Ca3AlN (Pm-3m) by SevenNet-l3i5 (machine-learned potential) → volume 23.6 Å3/atom
CuGa3As2Te2 (P-4m2) by hybrid DFT (HSE06) → volume 25.2 Å3/atom
BaPd2Si (R-3m) by DFT (PBEsol) → volume 21.9 Å3/atom
SrGeNb2O8 (C2/m) by hybrid DFT (HSE06) → volume 15.3 Å3/atom